Simulation summary

MACE-MPA-0 (machine-learned potential) gives Si substituting for Ge (site 4 of 4) in Gd2Ge2O7 in P1 (1 in 8) a substitution energy of -3.4 eV. DFT (r2SCAN) gives Ta substituting for Pd in L12 FePd3 in Pm-3m (1 in 24) (remark: doubtful: it includes the strain energy of another functional's geometry) a substitution energy of -0.4 eV.